We ran r²SCAN ΔSCF on r²SCAN+rVV10 geometries on an O atom (bonded to N, and to Al of the surface) of intact adsorbed N2O on clean α-Al₂O₃(0001) surface (adsorption density 0.73 nm⁻²) and found that its O 1s BE shift from the substrate line (initial-state part only) is 5.49 eV. When an O atom (in C6H17HfN2O2; bonded to O and Hf) of the adsorbed product of the step O-Hf(NEtMe)3* + H2O2 → O-Hf(NEtMe)2(OOH)* + HNEtMe (earlier: Hf(NEtMe)4 binds at O-H and loses NEtMe as HNEtMe) on α-cristobalite SiO2(101) with 4.9 single silanols per nm² (coverage 0.61 per nm²) is calculated with r²SCAN ΔSCF on r²SCAN+rVV10 geometries (remark: its lab check passed, but had no case like this; the product may have lower forms), the O 1s BE shift from the substrate line (initial-state part only) is 0.32 eV. We ran r²SCAN ΔSCF on r²SCAN+rVV10 geometries on an O atom (bonded to O of the surface; accepting 2 H bonds from O) of adsorbed atomic O on MgO(111) (hydroxylated, bridging OH: 13.1 nm⁻²) (adsorption density 1.09 nm⁻²) (remark: at best metastable, as a reacted form is lower) and found that its O 1s BE shift from the substrate line (initial-state part only) is 1.54 eV. We ran r²SCAN ΔSCF on r²SCAN+rVV10 geometries on an O atom (bonded to Mo, and to Ga of the surface) of intact adsorbed MoO2Cl2 on InGaZnO₄ (amorphous, bare surface) (adsorption density 0.86 nm⁻²) (remark: its lab check passed, but had no case like this; one small patch, and a learned potential made the glass; partly dissociated, with a bond stretched by over 18%; at best metastable, as a reacted form is lower) and found that its O 1s BE shift from the substrate line (initial-state part only) is 1.42 eV. When an O atom (bonded to 2 Si at 1.64 Å with an angle of 128°; 3.6 Å from the defect's centre; 3.1 Å into the amorphous SiO2 from the interface) at a Si dangling bond (backed by three O) (charge 0; spin moment 1 μB; 3.5 Å into the amorphous SiO2 from the interface) in a stack of atomistic model 2 of SiO₂ on the (110) surface of silicon is calculated with PBEsol ΔSCF on HSE06 geometries (remark: atoms' shifts narrowly missed their lab check; one small model of the interface), the initial-state term of the O 1s XPS chemical shift, measured from the mean peak position within the amorphous SiO₂ layer of the model without the defect is 0.07 eV and the final-state contribution to the O 1s core-level shift relative to the mean line inside defect-free amorphous SiO₂ is -0.21 eV. We ran r²SCAN ΔSCF on r²SCAN+rVV10 geometries on an O atom (bonded to C, and to Hf of the surface) of intact adsorbed HCOOH on amorphous HfO₂ with 6.7 OH groups/nm² (adsorption density 0.84 nm⁻²) (remark: not checked against measurements; one small patch, and a learned potential made the glass; at best metastable, as a reacted form is lower) and found that its initial-state contribution to the oxygen 1s chemical shift from oxygen bonded to carbon in HCOOH vapour is 0.49 eV. When an O atom (bonded to 2 Si at 1.62 to 1.64 Å with an angle of 135°; 5.5 Å from the defect's centre; 3.7 Å into the amorphous SiO2 from the interface) at an O vacancy (charge -1; spin moment 1 μB; 0.5 Å into the monoclinic HfO2 from the interface) in a stack of monoclinic HfO₂(001)/amorphous SiO₂ stack is calculated with PBEsol ΔSCF on HSE06 geometries (remark: atoms' shifts narrowly missed their lab check; one small model of the interface; includes this model's interface dipole), the initial-state term of ΔE_B(O 1s) relative to the mean E_B inside defect-free monoclinic HfO₂ is -0.23 eV and the final-state (screening) contribution to the O 1s binding-energy shift with respect to the mean peak position inside the monoclinic HfO₂ without the defect is 1.52 eV. We ran PBEsol ΔSCF on HSE06 geometries on an O atom (bonded to 2 Si at 1.61 to 1.63 Å with an angle of 167°; 1.6 Å from the defect's centre; 0.4 Å into the amorphous SiO2 from the interface) at a Si dangling bond (backed by one Ge, one O and one Si) (charge 0; spin moment 1 μB; 0.7 Å into the Si0.5Ge0.5 from the interface) in a stack of SiO2 on Si0.5Ge0.5(001) strained to Si (remark: atoms' shifts narrowly missed their lab check; one small model of the interface; the alloy is an ordered stand-in) and found that its initial-state contribution to the O 1s core-level shift relative to the same atom without the defect is 0.17 eV and its final-state (screening) contribution to the O 1s binding energy shift relative to the same atom in the defect-free structure is -0.22 eV. We ran r²SCAN ΔSCF on r²SCAN+rVV10 geometries on an O atom (bonded to Ru; one of 2 alike) of intact adsorbed RuO4 on Ru(0001) surface with a monolayer of hydrogen adsorbed at fcc hollow sites (adsorption density 0.99 nm⁻²) (remark: not checked against measurements; at best metastable, as a reacted form is lower) and found that its O 1s initial-state shift vs. Ru-bound O in RuO₄(g), adsorbate-free surface work function added is -1.67 eV. We ran PBEsol ΔSCF on HSE06 geometries on an O atom (bonded to 1 Ga at 1.88 Å, 1 Zn at 1.91 Å, 1 Cu at 2.09 Å and 1 In at 2.27 Å; bonded to the added Cu; 3.4 Å into the amorphous InGaZnO4 from the interface) at Cu on Ga's site with added H (charge 0; spin moment 1 μB; 1.6 Å into the amorphous InGaZnO4 from the interface) in a stack of a-Al₂O₃/a-InGaZnO₄ stack (remark: atoms' shifts narrowly missed their lab check; one small model of the interface) and found that its initial-state contribution to the O 1s core-level shift relative to the same atom without the defect is -0.32 eV and its final-state (screening) contribution to the O 1s binding energy shift relative to the same atom in the defect-free structure is -0.21 eV. When an O atom (bonded to 1 Si at 1.68 Å, 1 Zr at 2.06 Å and 1 Hf at 2.26 Å; 2.1 Å from the defect's centre; 0.1 Å into the amorphous SiO2 from the interface) at an O vacancy (charge -1; spin moment 1 μB; 0.3 Å into the orthorhombic Hf0.5Zr0.5O2 from the interface) in a stack of orthorhombic Hf0.5Zr0.5O2(100) on amorphous SiO2 is calculated with PBEsol ΔSCF on HSE06 geometries (remark: atoms' shifts narrowly missed their lab check; one small model of the interface; the alloy is an ordered stand-in), the initial-state contribution to the O 1s core-level shift relative to the same atom without the defect is -0.41 eV and the final-state (screening) contribution to the O 1s binding energy shift relative to the same atom in the defect-free structure is -0.40 eV. We ran r²SCAN ΔSCF on a vacancy of Zr in ZrSiO4 (space group I41/amd) (charge -2, atom: O with 1 O at 1.49 Å and 1 Si at 1.70 Å, 1.9 Å from the defect) (remark: such values missed their lab check) and found that its initial-state contribution to the O 1s core-level shift relative to the perfect crystal is 1.60 eV. When an O atom (bonded to C and Si, and to Ti of the surface) of intact adsorbed SiMe3(OMe) on bare, unpassivated (100) TiN (adsorption density 0.86 nm⁻²) is calculated with r²SCAN ΔSCF on r²SCAN+rVV10 geometries (remark: not checked against measurements), the initial-state part of the O 1s shift (relative to O bonded to C and Si in gaseous SiMe3(OMe), after adding the adsorbate-free surface's work function) is 1.39 eV. When an O atom (in O4Ru; bonded to Ru, and to 2 Si of the surface; O-Ru 2.26 Å, O-surface Si 1.65 to 1.72 Å; one of 2 alike) of reacted RuO4 (split into Ru (on Si) and 4 × O (on Si)) on dimerized Si(100) (2×1) with a monolayer of Cl, one on each dimer atom (adsorption density 0.85 nm⁻²) is calculated with r²SCAN ΔSCF on r²SCAN+rVV10 geometries (remark: not checked against measurements; other products may be lower), the initial-state contribution to the oxygen 1s chemical shift from oxygen bonded to ruthenium in RuO₄ vapour is -0.50 eV. We ran r²SCAN ΔSCF on r²SCAN+rVV10 geometries on an O atom (in O2; bonded to O) of reacted O3 (split into O2 (on Si) and H2NO (with NH2 from the slab, with no bond to the surface)) on NH₂- and NH-covered beta-phase Si₃N₄(0001) (6.0 and 6.0 per nm², respectively) (adsorption density 0.67 nm⁻²) (remark: not checked against measurements; other products may be lower) and found that its initial-state part of the O 1s shift (relative to O bonded to 2 O in gaseous O3) is -7.87 eV. When an O atom (in O2; bonded to O, and to As of the surface) of reacted O3 (split into O2 (on As and Ga) and O (on Ga)) on bare GaAs(110) (coverage 0.74 per nm²) is calculated with r²SCAN ΔSCF on r²SCAN+rVV10 geometries (remark: not checked against measurements; other products may be lower), the ΔBE_initial(O 1s) vs O bonded to O in gas-phase O₃ is -1.06 eV. We ran PBEsol ΔSCF on HSE06 geometries on an O atom (bonded to 2 Si at 1.62 to 1.65 Å with an angle of 139°; 3.3 Å from the defect's centre; 0.6 Å into the amorphous SiO2 from the Si/SiO2 interface at the channel's lower face) at a Si dangling bond (backed by three Si, a centre of the Pb family) (charge 0; spin moment 1 μB; 0.9 Å into the Si from the Si/SiO2 interface at the channel's lower face) in a stack of HfO₂ on SiO₂/Si(110) (remark: atoms' shifts narrowly missed their lab check; one small model of the interface) and found that its initial-state part of the O 1s shift (relative to the mean line inside the amorphous SiO2 on the channel's upper face without the defect) is -0.08 eV and its final-state (screening) part of the O 1s shift (relative to the mean line inside the amorphous SiO2 on the channel's upper face without the defect) is -0.67 eV. When an O atom (bonded to C; one of 3 alike) of intact adsorbed Mo(CO)6 on bare, unpassivated (110) RuAl (adsorption density 1.00 nm⁻²) is calculated with r²SCAN ΔSCF on r²SCAN+rVV10 geometries (remark: not checked against measurements; at best metastable, as a reacted form is lower), the initial-state part of the O 1s shift (relative to O bonded to C in gaseous hexacarbonylmolybdenum, after adding the adsorbate-free surface's work function) is -0.39 eV. When an O atom (in ClMoO2; bonded to Mo) of the adsorbed product of the step MoO2Cl2 → MoO2Cl* + Cl* on bare β-Ga2O3(010) (coverage 0.73 per nm²) is calculated with r²SCAN ΔSCF on r²SCAN+rVV10 geometries (remark: not checked against measurements; the surface is metastable, as it has a lower form; the product may have lower forms), the initial-state contribution to the oxygen 1s chemical shift from oxygen bonded to molybdenum in MoO₂Cl₂ vapour is 0.37 eV. When an O atom (in C2H5O3Zn; bonded to H and O; accepting an H bond from O, donating an H bond to O) of the adsorbed product of the step O-ZnEt* + O3 → O-Zn(CH2CH2-OOOH)* (earlier: ZnEt2 binds at O-H and loses Et as C2H6) on hydroxylated (0001) surface of wurtzite ZnO with 5.6 bridging OH groups per nm² (adsorption density 0.92 nm⁻²) is calculated with r²SCAN ΔSCF on r²SCAN+rVV10 geometries (remark: not checked against measurements; the slab has an unscreened polarization field; the product may have lower forms), the ΔBE_initial(O 1s) vs O bonded to O in gas-phase O₃ is -3.50 eV.